Calculated properties

## oxygen vacancy (V_O) close to the interface between amorphous Al2O3 and amorphous InGaZn4O7, 0.7 Å into the amorphous Al2O3 from interface 1, at a site bonded to 2 Al + 1 Zn
HISS results
remark: one site in one model; includes a wider rearrangement of the stack; not converged with the cell's size; a lower structure may be missing; the same calculation in HSE06 missed its lab check
effective correlation energy U_eff at charge state +1: -1.49 eV

## self-trapped holes (a peroxide at charge +2) in amorphous In-Ga-Zn oxide (In:Ga:Zn = 1:2:1), on atoms within a few Å of an O site at the top of the valence band, originally bonded to Zn at 1.89 Å, Zn at 1.92 Å, Zn at 1.94 Å
HISS results
remark: a learned potential made the glass; not checked against measurements, and a related check on crystals missed; a single hole may be bound too weakly; one site in one model; includes a lasting rearrangement of the glass
effective correlation energy U: -1.47 eV

## near-interface Si DB (back bonds to 2 Si + 1 O) in HfO2/SiO2/Si(001) model 2, 0.6 Å into the Si from interface 1, the upper (001) face of Si against SiO2
HSE06 results
remark: one site in one model; this method failed its lab check
effective correlation energy U_eff at charge state 0: 0.85 eV

## O vacancy in the vicinity of the a-InGaZnO4/a-SiO2 interface (model no. 2), 3.4 Å into the amorphous InGaZnO4 from interface 2, at a site bonded to 1 Ga + 1 In + 1 Zn
HISS results
remark: one site in one model; includes a wider rearrangement of the stack; a lower structure may be missing; the same calculation in HSE06 missed its lab check
effective correlation energy U_eff at charge state +1: -0.35 eV

## oxygen vacancy near the interface of nitridation-treated SiO2 on the polar surfaces of 4H-SiC, 4.6 Å into the amorphous SiO2 from interface 1, the Si face, (0001), of 4H-SiC against nitrided SiO2, at a site bonded to 2 Si
HSE06 results
remark: one site in one model; this method missed its lab check
effective correlation energy U_eff at charge state +1: -0.99 eV
effective correlation energy U_eff at charge state 0: 4.61 eV

## H interstitial near the amorphous Al2O3/amorphous In3GaZn2O8 interface, 0.2 Å into the amorphous Al2O3 from interface 2, bonded to 1 O at charge +1, bonded to 1 Ga at charge -1
HSE06 results
remark: one site in one model; the H stays a proton, with its electrons on the stack's own atoms; this method missed its lab check
effective correlation energy U_eff at charge state 0: -2.56 eV

## SiO2 on Si(001) (model 3), Si dangling bond (backed by three Si, a centre of the Pb family) near the interface, 0.9 Å into the Si from interface 1
HISS results
remark: one site in one model; the same calculation in HSE06 failed its lab check
effective correlation energy U_eff at charge state 0: 1.12 eV

## a-In-Zn-O (In:Zn = 1:5) containing an O_i defect, at a site where it rests at charge 0 as a peroxide ion, with O bonded to Zn at 2.05 Å, In at 2.39 Å, and O bonded to Zn at 2.03 Å, Zn at 2.22 Å
HSE06 (relaxed in HSE06) results
remark: a learned potential made the glass; not checked against measurements, and a related check on crystals missed; one site in one model
effective correlation energy U: -1.06 eV